Within r2SCAN, PtGe3 [Cmce] is found to have a ΔHf of -0.07 eV atom⁻¹.
Within r2SCAN+rVV10, Cd4Te2SeS [I-42m, No. 121] is found to have a ΔHf of -0.61 eV atom⁻¹.
RuSb7Te16F48 [P1, No. 1] was studied in r2SCAN+rVV10, where its ΔHf equals -1.96 eV atom⁻¹.
scheelite-type HfSiO4 [I41/a, No. 88] was studied in r2SCAN, where its ΔHf equals -3.40 eV atom⁻¹. In experiments on HfSiO4 (hafnon (zircon structure), I41/amd), the formation enthalpy is -2050.6 kJ/mol (298 K, drop solution calorimetry).
Bi3TeS6 [P21/m, No. 11] (no spin) was studied in r2SCAN+rVV10, where its ΔHf equals -0.32 eV atom⁻¹.
Within r2SCAN, SrAs2P [C2/m] is found to have a ΔHf of -0.74 eV atom⁻¹.
Within r2SCAN, NaHg3 [P63/mmc, No. 194] is found to have a ΔHf of -0.22 eV atom⁻¹.
Within r2SCAN, Pd13Al2 [C2/m, No. 12] is found to have a ΔHf of -0.35 eV atom⁻¹.